Simulation summary

We ran RPBE//rev-vdW-DF2 on the reaction SiCl3N(C(CH3)(NCH3))(CH3)* → SiCl2N(C(CH3)(NCH3))(CH3)* + Cl* on Co/Si-terminated CoSi(100) (remark: a lower, chelated state may have been missed; DFT didn't follow the whole path; the reactant is unbound in this method, so this means little) and found that its activation energy (Ea) relative to the adsorbed reactant state is 0.38 eV.
When gaseous AsO2Br⁺ (doublet, cation of: bromodioxoarsenic) is calculated with ωB97X-D3(BJ), the shortest As–O bond length (central atom to ligand) is 1.576 Å, the longest center-to-ligand As–O distance is 1.721 Å, the distance between As and Br is 2.180 Å, the smallest angle between As–Br and As–O bonds at the same As atom is 105 °, the widest Br–As–O angle is 132 ° and the angle subtended at As by two O atoms is 123 °.
We ran rev-vdW-DF2 on C adlayer on the Co(0001) surface (lateral cell area: 0.85 nm²) (remark: the surface itself rearranges; may be far too high, as forms that rebuild the surface were set aside) and found that its work function for an areal density of 11.8 adsorbates per nm² is 5.45 eV, its Δq_Bader per adsorbate (mean, negative for electron gain) at 11.8 nm⁻² is -0.80 e, its work function for an areal density of 14.1 adsorbates per nm² is 5.71 eV and its Δq_Bader per adsorbate (mean, negative for electron gain) at 14.1 nm⁻² is -0.78 e.
When an excess Co atom in non-crystalline HfSiO4 (net charge 0, mean of per-cell minimum-energy sites) is calculated with r2SCAN meta-GGA (remark: not checked against measurements; a learned potential made the glass; the glass settled further in some cells), the formation energy with μ_Co = E(bulk Co) is 2.39 eV and the solution energy relative to a free cobalt atom is -2.24 eV.
When a hydroxyl's O at interstitial H (charge -1; with two electrons trapped on metals) in amorphous Ga-Zn oxide (Ga:Zn = 1:5) is calculated with r2SCAN ΔSCF (remark: a learned potential made the glass; without the cell's charged background, about 0.2 eV higher per unit of positive charge; some sites may ionize in a larger cell; most sites include a lasting rearrangement of the glass; most sites are probably less stable than at charge +1), the mean O 1s core-level binding-energy shift over 8 sites (relative to the O mean in the defect-free film) is 1.31 eV, the O 1s core-level binding energy shift relative to the O average in the defect-free film (minimum over 8 sites) is 0.43 eV and the O 1s core-level binding energy shift relative to the O average in the defect-free film (maximum over 8 sites) is 1.95 eV.
We ran CCSD(T)//ωB97X-D3(BJ) on the reaction TiF2Cl2(g) + e⁻ → TiFCl2⁻(g) + F(g) (remark: not checked against measurements; a large triples correction) and found that its thermochemical threshold at 0 K is 3.92 eV.
When the hydrolytic cleavage of the Ge–H bond in GeH3-H in liquid water (3 additional explicit water molecules, pure water, direct pathway without an adduct) is calculated with ωB97M-V/SMD//B3LYP-D4 (remark: this method missed its lab check; the change with temperature is unreliable; ωB97M-V's barriers for Ge and SiGe are far above those from measured etch rates), the largest free energy barrier at 80 °C measured from the reactants or any preceding minimum is 195.6 kJ/mol, the log10 of the per-bond transition state theory rate in s⁻¹ at 80 °C in pure H2O is -16.1, the largest free energy barrier at 160 °C measured from the reactants or any preceding minimum is 207.1 kJ/mol and the log10 of the per-bond transition state theory rate in s⁻¹ at 160 °C in pure H2O is -12.0.
When the reaction Al(N(CH3)2)(Me-amd)* → Al(Me-amd)* + N(CH3)2* on Al/Co-terminated CoAl(110) (Me-amd: N,N'-dimethylacetamidinate) is calculated with harmonic transition-state theory on RPBE//rev-vdW-DF2, the log10 of the rate constant of the forward reaction in s⁻¹ at 200 °C is 4.5, the log10 of the rate constant of the forward reaction in s⁻¹ at 300 °C is 6.0, the log10 of the rate constant of the forward reaction in s⁻¹ at 400 °C is 7.0 and the log10 of the reverse rate constant in s⁻¹ at 300 °C, per site at unit coverages is 7.1.
When a surface O atom (bonded to Ti, and to Ti of the adsorbate; accepting an H bond from O; 0.3 Å below the adsorbate-free surface's top heavy atom) beside the adsorbed product of the step O-H* + O-Ti(NMe2)3* → (O)2Ti(NMe2)2* + HNMe2 (earlier: Ti(NMe2)4 binds at O-H and loses NMe2 as HNMe2) on hydroxylated anatase TiO2(001), with 4.7 terminal OH per nm² (coverage 0.78 per nm²) is calculated with PBEsol ΔSCF on r2SCAN+rVV10 geometries (remark: its lab check passed, but had no case like this; the real surface's full reconstruction is left out; the product may have lower forms), the binding energy Eb of the oxygen 1s level with respect to the vacuum level of the surface without adsorbates (calibrated to one measured line) is 535.91 eV and the XPS chemical shift of O 1s from the substrate component is 0.23 eV.
When Si-Si bond oxidation by H2O2 in water (silicon cluster model Si(OH)3-SiH3) (4 addl. explicit H2O, 1 M etchant, alt. path (not lowest found), stepwise oxidation) is calculated with LC-ωPBE-D3(BJ)/SMD//B3LYP-D4 (remark: this method missed its lab check), the largest free energy barrier at 25 °C measured from the reactants or any preceding minimum is 115.8 kJ/mol.
We ran r2SCAN+rVV10 on neodymium-doped ZrO2, monoclinic P21/c polymorph, 12.5% cation-site substitution, 3.12% of O sites vacant as compensation (fully relaxed Zr28Nd4O62 supercell, one special quasi-random structure) (remark: not checked against measurements) and found that its Hill average of the bulk modulus, KH is 171 GPa and its VRH shear modulus is 81 GPa.
When a full inhibitor layer of aniline (bound by aniline + NH2* → C6H6N* + NH3) on aminated monoclinic HfO2(001), with 3.8 bridging NH2 and 3.8 bridging OH per nm² (1.06 nm² cell, 3.8 molecules per nm²) is calculated with r2SCAN+rVV10 (remark: the slab has a lower form), the maximum pinhole diameter after loss of the most weakly bound molecule is 4.9 Å, the fractional surface coverage by the molecules' van der Waals spheres is 0.88, the diameter of the largest opening between the molecules is 0.9 Å and the average adsorbate height above the surface (to the top atom of each molecule) is 5.1 Å.
When a Ga atom (bonded to 4 O; 3.37 Å from the defect) at interstitial H (charge -1; as a hydroxyl; nearest metals Zn at 2.3 Å, In at 2.5 Å, In at 2.6 Å, In at 2.7 Å and In at 2.9 Å) in amorphous InGaZnO4 (cooled at 270 K/ps) is calculated with r2SCAN meta-GGA (remark: such values missed their lab check; a learned potential made the glass; metals trap two of the electrons, and in HSE06 such forms are almost never as stable as charge +1), the NQCC C_Q for Ga-71 is 11.9 MHz and the asymmetry parameter η of the electric field gradient tensor is 0.61.
When the polar Pca2₁ phase of ZrO2 with 3.12 cat.% Ba and compensating vacancies on 1.56% of O sites ((111) film, biaxial strain ε = 0%, one Zr31BaO63 quasirandom cell, lowest-lying unconstrained +P to −P path found, 32 f.u.) is calculated with r2SCAN+rVV10, the V‡ per cation site is 34.52 Å^3 and the computed bandgap energy (at the transition state) is 4.21 eV.
We ran r2SCAN + Landauer transport on P at the Σ5 (310)[001] symmetric tilt grain boundary in fcc Cu (substituting for Cu, 2.47 solute atoms per nm²) (remark: this method missed its lab check on pure metals' clean boundaries; may not be converged) and found that its ΔRA relative to the clean boundary is 0.191 fΩ m², its area-specific resistance is 0.344 fΩ m², its average electron reflection coefficient is 28.2 % and its ballistic Landauer conductance per unit area is 0.8212 ×10¹⁵ S/m².
When shear displacement of 1/2[1-10] across the (111) slip plane in CdTe [F-43m] (shuffle set, p = 10×10²⁰ cm⁻³) is calculated with r2SCAN meta-GGA, the modulus of the Burgers vector for this slip is 4.637 Å.
We ran HSE06 hybrid DFT on the tin-nitrogen pair (Sn_Si–N_i) in diamond cubic Si (charge 0, spin 1/2, about Cs symmetry, nucleus: Si with 4 Si at 2.33 to 2.36 Å, 3.75 Å from the atom with the most spin, mean of 2 alike) (remark: sensitive to the k-mesh) and found that its local spin population from Voronoi analysis is 0.030 electrons, its atomic s spin population ρs (PAW sphere) is 0.003 electrons, its spin-up minus spin-down p occupation in the atom's PAW sphere is 0.008 electrons and its d-orbital spin population in the atom's PAW sphere is 0.001 electrons.
When a free-standing (001) slab of polar orthorhombic (Pca21) ZrO2 with 6 cation layers (polar axis: c, cell area: 27 Å², adsorbed H2O: 2 per face, H⁺ moved from positive to negative face: 1) is calculated with r2SCAN+rVV10 (remark: not checked against measurements), the ⟨M–O⟩ bond length of 2-coordinated O at the positive polar (P⁺) termination is 2.03 Å, the ⟨q_Bader⟩ of O_2c at the positive polar surface is -1.30 e, the ⟨d(M–OH)⟩ for μ_2-OH on the P+ face is 2.18 Å and the average Bader charge of OH coordinated to 2 cations on the positively polarized surface is -0.69 e.
We ran LAK on r2SCAN geometries on an O atom (bonded to 3 Ga; 2.63 Å from the defect) at an O vacancy holding two H (charge 0; as two H on metals; the missing O was bonded to 1 In and 2 Ga; nearest metals Ga at 1.8 Å, In at 2.1 Å, Ga at 2.5 Å, Zn at 3.3 Å and Ga at 3.4 Å) in amorphous In-Ga-Zn oxide (In:Ga:Zn = 2:3:1) (remark: such values missed their lab check; a learned potential made the glass) and found that its ¹⁷O quadrupolar coupling constant C_Q is 3.98 MHz.
When P on O's site in alpha-quartz SiO2 [P3221] is calculated with r2SCAN meta-GGA (remark: this charge state isn't settled), the shortest P–O bond length, q = +5 is 1.70 Å, the off-center displacement of P (charge state +5) is 1.66 Å, the shortest P–O bond length, q = +3 is 1.81 Å, the off-center displacement of P (charge state +3) is 1.46 Å, the shortest P–O bond length, q = +2 is 1.85 Å and the off-center displacement of P (charge state +2) is 1.07 Å.
We ran RPBE ΔSCF on r2SCAN+rVV10 geometries on a C atom (in C4H10Al; bonded to 3 H and C; 3.3 Å above the adsorbate-free surface's top heavy atom) of reacted AlEt3 (split into C4H10Al (on Mo) and C2H5 (on Mo)) on clean Mo(110) (adsorbate coverage of 0.89 per nm²) (remark: its lab check passed, but had no case like this; other products may be lower) and found that its C 1s binding energy (referenced to the Fermi level, calibrated to one measured line) is 284.60 eV.
When palladium cluster (n = 6) on a monolayer MoS2 support (lowest total energy among the structures sampled, no cluster-surface reaction) is calculated with rev-vdW-DF2 (remark: the same calculation in r2SCAN+rVV10 missed its lab check), the −E_form per atom of the adsorbed cluster, relative to isolated adatoms (positive = stable) is 0.29 eV, the detachment energy of one atom to an isolated adatom is 0.47 eV, the formation energy per atom with respect to bulk metal is 1.40 eV, the Eb = (E_slab + n E_atom − E_cluster/slab)/n is 2.63 eV, the E_4 + E_2 − EN (adsorbed clusters, N the total number of atoms) is 0.78 eV and the E_3 + E_3 − EN (adsorbed clusters, N the total number of atoms) is 0.77 eV.
We ran ωB97M-V/SMD//B3LYP-D4 on the aqueous cleavage of the Si-O bond of Si(OH)3-OSiF3 (a cluster model of SiO2) by OH⁻ (3 further explicit waters, etchant at 1 mol/L, associative path) (remark: this method missed its lab check; the change with temperature is unreliable) and found that its largest free energy barrier at 80 °C measured from the reactants or any preceding minimum is 53.8 kJ/mol and its log10(k_Eyring/s⁻¹) per bond at 80 °C with 1 mol/L etchant is 4.9.
When the reaction Si-N + H2O → Si-OH + H-N of one molecule with one Si-N bond in hydrogenated amorphous silicon carbonitride (SiCN:H) with 21% H (modelled as Si46N32C26H28) (at one 1.84 Å bond picked for a low transition state, with the attacked Si bonded to 1 N and 3 C, and the leaving N to 3 Si at angles of 84° and 132° to the bond, in the product) is calculated with r2SCAN+rVV10 (remark: the glass is a bond-switching model), the Bader atomic charge Q of the attacked silicon centre is 2.89 e, the QTAIM charge of the leaving N atom is -1.95 e, the QTAIM charge of the molecule's O atom is -1.48 e and the Bader effective charge of the H atom that undergoes transfer is 0.44 e.